We ran DD-RSH-CAM on an Ag atom occupying an As lattice site (Ag<sub>As</sub>) in As<sub>2</sub>Se<sub>3</sub> (C2/m, No. 12) (4i Wyckoff site, 6 Se neighbours, mean distance 2.68 Å) and found that its r<sub>min</sub>(Ag–Se), charge state q = 0 is 2.62 Å, its displacement of Ag from the lattice site in charge state 0 is 0.06 Å, its r<sub>min</sub>(Ag–Se), charge state q = -1 is 2.60 Å, its displacement of Ag from the lattice site in charge state -1 is 0.05 Å, its r<sub>min</sub>(Ag–Se), charge state q = -2 is 2.63 Å and its displacement of Ag from the lattice site in charge state -2 is 0.50 Å.

We ran r2SCAN+rVV10 on interstitial Ag (Ag<sub>i</sub>) in 2H-MoSe<sub>2</sub> and found that its r<sub>min</sub>(Ag–Se), charge state q = +1 is 2.63 Å and its r<sub>min</sub>(Ag–Se), charge state q = 0 is 2.62 Å.